DFT results

With SCAN+rVV10, we obtain for Mg4RhAg (P4/mmm) a ΔE$_{f}$ of -0.4 eV atom⁻¹.